We ran r²SCAN+rVV10 on Y2NiSb4 (P-4m2) and found that its width of the hyperbolic frequency range is 0.15 eV and its mean ε2 over 800–2500 nm (interband only, no Drude term) is 35.
We ran r²SCAN on CaMg$_8$ (I4/mmm) and found that its width of the hyperbolic frequency range is 0.00 eV and its mean ε2 over 800–2500 nm (interband only, no Drude term) is 65.
When MgIn$_2$Sn$_2$ (P4/mbm) is calculated with r²SCAN, the width of the hyperbolic frequency range is 0.00 eV and the mean ε2 over 800–2500 nm (interband only, no Drude term) is 72.
When Hf$_2$Ni$_2$Al (Cmmm) is calculated with r²SCAN, the width of the hyperbolic frequency range is 0.00 eV and the mean ε2 over 800–2500 nm (interband only, no Drude term) is 36.